DFT results

calcium tin lead selenide (Ca3SnPb2Se6) in #12 by DFT-LDA (remark: doubtful: the gap is so narrow that the bands may be inverted) → hole eff. mass (directional harmonic avg.) 0.073 mₑ
TaNb5N10 in Cm by DFT (r2SCAN) → hole eff. mass (directional harmonic avg.) 0.568 mₑ, highest phonon frequency at q = 0 for the cell used in the calculation 851.8 cm⁻¹, alloy formation enthalpy from the Cmcm parent compounds Ta3N5 and Nb3N5 1.076 meV/atom
Rb2PdF2I2 in Pmm2 by optB88-vdW (remark: doubtful) → hole eff. mass (directional harmonic avg.) 1.236 mₑ
Ga2SSe2 in #109 by DFT (r2SCAN) → hole eff. mass (directional harmonic avg.) 0.450 mₑ
GaAl6Sb4As3 in R3m by DFT (PBEsol) → hole eff. mass (directional harmonic avg.) 0.177 mₑ
scandium(III) selenide (Sc2Se3) in #167 by DFT (r2SCAN) → hole eff. mass (directional harmonic avg.) 0.337 mₑ
Mg2ZnCdTe4 in Pm by OFR2 → hole eff. mass (directional harmonic avg.) 0.377 mₑ, alloy formation enthalpy from the Pmn21 parent compounds MgCdTe2 and MgZnTe2 3.285 meV/atom
SrAl2Te2Se2 in #30 by DFT (r2SCAN) → hole eff. mass (directional harmonic avg.) 0.711 mₑ, modulus of rigidity (Hill average) 17.07 GPa, aggregate Young's modulus Y (VRH) 42.65 GPa, highest phonon frequency at q = 0 for the cell used in the calculation 408.7 cm⁻¹, alloy formation enthalpy from the P4/nbm parent compounds SrAl2Te4 and SrAl2Se4 21.53 meV/atom, VRH Poisson's ratio 0.250
AgPbBr3 in Pm by DFT (PBEsol) (remark: doubtful) → hole eff. mass (directional harmonic avg.) 0.949 mₑ
InAl4Sb3As2 in #119 by DFT-LDA → hole eff. mass (directional harmonic avg.) 0.159 mₑ, modulus of rigidity (Hill average) 31.06 GPa, aggregate Young's modulus Y (VRH) 79.48 GPa, second-order elastic constant C11 108.3 GPa, second-order elastic constant C12 26.64 GPa
Li2AgAuSnS4 in #23 by DFT (r2SCAN) → hole eff. mass (directional harmonic avg.) 0.946 mₑ
Sr4O2SBr2 in C2/m by rSCAN (remark: doubtful) → hole eff. mass (directional harmonic avg.) 1.256 mₑ
AgGa2AsSe2 in I-4m2 by HLE17 → hole eff. mass (directional harmonic avg.) 0.213 mₑ
B3PAsSb in P3m1 by DFT (PBEsol) → hole eff. mass (directional harmonic avg.) 0.250 mₑ, modulus of rigidity (Hill average) 114.9 GPa, aggregate Young's modulus Y (VRH) 267.2 GPa, second-order elastic constant C11 293.5 GPa, second-order elastic constant C12 54.75 GPa
In2SiGeO7 in #4 by AM05 (remark: doubtful) → hole eff. mass (directional harmonic avg.) 2.033 mₑ
BaHfAs2O8 in #12 by DFT-LDA (remark: doubtful) → hole eff. mass (directional harmonic avg.) 3.506 mₑ